Simulation summary

Formula & Symmetry & Theory & Average volume per atom [Å^3/atom] \\
\hline
Ra2YbAg5S6 & C2/m, no. 12 & r2SCAN & 23.9 \\
Ba4Zn3 & R-3m, no. 166 & r2SCAN & 39.0 \\
Mg3Ga8Al3 & Immm, no. 71 & r2SCAN & 18.1 \\
Tl2AgU2S6 & C2/m, no. 12 & r2SCAN+rVV10 & 27.4 \\
Sr2Ir3ZnSn4 & P-4m2 & r2SCAN & 22.7 \\
TaRuRhIn & F-43m, no. 216 & r2SCAN & 16.1 \\
Nb14VPt & P4/mmm & r2SCAN & 17.5 \\
ordered Ni3Sn0.5Si0.5 & P4/mmm, no. 123 & r2SCAN & 11.5 \\